Q: What does revTPSS give for Cd6Ag2Ga (P-3m1)?
A: The theoretical energy gap is 0.00 eV.

Q: What does B3PW91 give for CsVBr6 (F-43m)?
A: The theoretical energy gap is 1.72 eV.

Q: What does sX-LDA give for RbLaSe2 (R-3m, No. 166) (at the lattice parameters of RbLaS2)?
A: The theoretical energy gap is 2.30 eV.

Task: estimate the rMS-RPBEl result for InTa3Bi5 (P6/mmm, No. 191) (at the lattice parameters of InTi3Bi5).
Answer: theoretical energy gap 0.00 eV

Task: estimate the DSH result for Na3TeF (Pm-3m, No. 221) (+1% biaxial strain parallel to (001)).
Answer: theoretical energy gap 3.80 eV

Q: What does LDA give for Ru2NiAl3 (P4/mmm) (on the lattice of Fe2NiAl3)?
A: The theoretical energy gap is 0.00 eV.

Task: estimate the PBEsol result for Pt8Zr (I4/mmm, No. 139).
Answer: theoretical energy gap 0.00 eV

Task: estimate the r²SCAN result for LaTi7O12 (Im-3, No. 204).
Answer: theoretical energy gap 0.00 eV

Task: estimate the LDA result for C7H5NO5 (P-1) (+1.5% biaxial strain in the (001) plane).
Answer: theoretical energy gap 2.53 eV

Task: estimate the PBEsol result for ZrCuAl (Imma) (+1.5% uniaxial strain along [010]).
Answer: theoretical energy gap 0.00 eV

Task: estimate the HSE06 result for magnesium orthotitanate (Imma, No. 74) (-2.4% biaxial strain parallel to (010)).
Answer: theoretical energy gap 5.10 eV

Task: estimate the mBEEF result for Zr8FeCoZn2 (I4/mmm, No. 139).
Answer: theoretical energy gap 0.00 eV

Task: estimate the HSE06+D3 result for In5GaSe6 (Cm, No. 8) (+1% biaxial strain parallel to (001)).
Answer: theoretical energy gap 1.06 eV

Task: estimate the r²SCAN result for TiNbO4 (I-4m2, No. 119).
Answer: theoretical energy gap 0.00 eV

Q: What does PBEsol give for LaZn2GaAl (Imm2, No. 44) (at 8 GPa)?
A: The theoretical energy gap is 0.00 eV.

Task: estimate the HSE06@PBE result for strontium nitride chloride (R-3m, No. 166).
Answer: theoretical energy gap 3.05 eV